Calculated properties

Task: estimate the r²SCAN result for the neutral oxygen vacancy (site 1 of 7) in Sr<sub>2</sub>V<sub>2</sub>O<sub>7</sub> (space group P-1) (44-site supercell).
Answer: M<sub>tot</sub> per cell 2 μB and maximum spin magnetic moment on a single atom 0.677 μB

Task: estimate the GGA-PBEsol result for Ga3Al3NAs5 (space group Pm).
Answer: density of electronic states g(E) within roughly 0.4 eV on either side of the Fermi level 0.036 states/eV per atom

Q: What does HSE give for the (100) surface of Ti2VO6 (space group Pnnm) (7.0 Å film)?
A: The theoretical band gap E<sub>g</sub> is 2.38 eV.

Task: estimate the HISS result for Ra<sub>2</sub>GeO<sub>4</sub> (space group I4/mmm).
Answer: theoretical band gap E<sub>g</sub> 4.64 eV

Task: estimate the GGA-PBEsol result for NaZn<sub>2</sub>GaO<sub>4</sub> (space group I-42m).
Answer: static relative permittivity 7.9

Q: What does r2SCAN0 give for a neutral Se-on-Te antisite (site 2 of 3) in Hg6SeTe5 (space group P2) (24-atom cell)?
A: The theoretical largest spacing between adjacent energy levels near the Fermi level is 2.212 eV and the theoretical E<sub>LUMO</sub> − E<sub>HOMO</sub> is 2.212 eV.

Task: estimate the evGW0@r2SCAN result for chalcopyrite ZnGeAs<sub>2</sub>.
Answer: theoretical largest spacing between adjacent energy levels near the Fermi level 1.094 eV and theoretical E<sub>LUMO</sub> − E<sub>HOMO</sub> 1.094 eV
When ZnGeAs2 (I-42d) is measured, the band gap is 1.15 eV (chalcopyrite, at Γ).

Q: What does DFT-LDA give for ZrMnGe2 (space group P4/nmm) (remark: doubtful: the result may owe much to the strain of another method's geometry)?
A: The maximum spin magnetic moment on a single atom is 2.572 μB.

Task: estimate the r2SCAN+rVV10 result for zirconium at the niobium position in 1T-NbSe<sub>2</sub> (dopant: Zr, 11.1%).
Answer: density of electronic states g(E) within roughly 0.4 eV on either side of the Fermi level 0.524 states/eV per atom

Q: What does HSE give for a neutral gallium-on-aluminum antisite defect (next to 1 N) in Ga<sub>2</sub>AlNP<sub>2</sub> (space group Cm) (36-site supercell)?
A: The theoretical largest spacing between adjacent energy levels near the Fermi level is 0.743 eV and the theoretical E<sub>LUMO</sub> − E<sub>HOMO</sub> is 0.743 eV.

Task: estimate the PET-OMat-S (machine-learned potential) result for gallium at the zinc position (site 1 of 2) in CdZn<sub>2</sub>Se<sub>3</sub> (space group P3m1) (site fraction 1/8).
Answer: substitutional energy 0.85 eV

Task: estimate the r²SCAN result for La<sub>4</sub>PtNiPd<sub>2</sub> (space group Pmm2).
Answer: bulk modulus B 72 GPa

Q: What does GGA-PBEsol give for the neutral yttrium vacancy in YAsTe (space group P4/nmm) (pure-element reservoirs, 48-atom supercell) (remark: doubtful: the cells may differ in a second way, such as a distortion that only some of them made, so their differences needn't come from the stated change)?
A: The formation energy is 5.54 eV.

Task: estimate the r²SCAN result for a (10-10) slab of GdPdSb (space group P6<sub>3</sub>mc) (11.8 Å slab).
Answer: E<sub>vac</sub> − E<sub>F</sub> 4.43 eV

Q: What does HSE give for phosphorus at the selenium position (site 3 of 3) in Y<sub>6</sub>AuSe<sub>5</sub> (space group C2/m) (dopant: P, 6.67%)?
A: The density of electronic states g(E) within roughly 0.4 eV on either side of the Fermi level is 0.302 states/eV per atom.

Q: What does PBEsol+DMFT give for Hf<sub>3</sub>Zr<sub>6</sub>Ti<sub>3</sub>Fe<sub>2</sub>Se<sub>4</sub> (space group P31m)?
A: The largest local d moment surviving at long times in the paramagnet is 0.286 μB, the largest instantaneous d-shell magnetic moment is 1.781 μB and the mass enhancement m*/m is 1.168.